1. BaCuP (space group P-6m2): PET-OMAD-S (machine-learned potential) bulk modulus 59 GPa
2. Ta4Si3Ge (space group #12): PET-MAD-S 1.6 (machine-learned potential) volume 16 Å³ per atom